DFT results

With DFT-PBEsol, we obtain for VSnS4 [Cmmm] a ΔEf of -0.47 eV per atom.